{"compound": "[YF3(OH)(H2O)2]- (solvent: water)", "system": "distorted octahedron, spin multiplicity 1", "method": "B3LYP-D4/C-PCM with no outer waters", "shortest Y–F bond distance [Å]": 2.138, "length of the longest yttrium–fluorine bond [Å]": 2.160, "r(Y-OH) [Å]": 2.202, "r_min(Y–O_water) [Å]": 2.481, "greatest yttrium–oxygen bond length to an aqua ligand [Å]": 2.491}